Simulation summary

crystal, space group, functional, result
SrFe2OS2, Pmmn, r2SCAN meta-GGA, "hole mass along the a-axis 4.5 m_0; effective mass of holes in the c direction 6.4 m_0; b-axis hole mass mh,b 20 m_0"
MgCrSi2O6, C2/c, r²SCAN+U, "b-axis hole mass mh,b 8.1 m_0; hole effective mass at 16 degrees from the crystallographic a direction 45 m_0"
monoclinic AuI₃Tl, No. 12, r²SCAN+rVV10, "effective mass of holes in the c direction 0.45 m_0; b-axis hole mass mh,b 0.60 m_0; effective mass of holes normal to the (100) plane 1.7 m_0"
HgCd4Se5, P3m1, r²SCAN+rVV10, valence-band hole effective mass within the ab plane 0.67 m_0
Fr2ZnGe, Cmcm, r2SCAN meta-GGA, "hole mass along the a-axis 0.41 m_0; effective mass of holes in the c direction 0.68 m_0; b-axis hole mass mh,b 2.7 m_0"
monoclinic BaCO₃, No. 15, r2SCAN meta-GGA, "effective mass of holes at an angle of 5° to [101] 2.5 m_0; b-axis hole mass mh,b 3.1 m_0; effective mass of holes at an angle of 17° to [10−1] 14 m_0"
triclinic C₁₃H₇ClN₂O₂, No. 2, r²SCAN+rVV10, hole mass along the a-axis 1.8 m_0; hole effective mass mh* at 18° from [001] 15 m_0
monoclinic CsGeS₃Sc, No. 11, r²SCAN+rVV10, "b-axis hole mass mh,b 0.59 m_0; hole effective mass along [101] 1.1 m_0; effective mass of holes at an angle of 12° to [10−1] 44 m_0"
Ag2O(SeO4), Pnnm, r2SCAN meta-GGA, "hole mass along the a-axis 0.63 m_0; effective mass of holes in the c direction 2.4 m_0; b-axis hole mass mh,b 4.4 m_0"
rhombohedral InIrSe₃, No. 148, r²SCAN+rVV10, valence-band hole effective mass within the ab plane 0.79 m_0; effective mass of holes in the c direction 3.0 m_0
monoclinic Br₃Cs₆FH₂, No. 12, r²SCAN+rVV10, "b-axis hole mass mh,b 6.5 m_0; hole effective mass mh* at 3° from [001] 10 m_0"
monoclinic Ag₃F₆In, No. 14, r2SCAN meta-GGA, "b-axis hole mass mh,b 8.0 m_0; hole effective mass at 9° from the a* axis 15 m_0; hole effective mass mh* at 9° from [001] 43 m_0"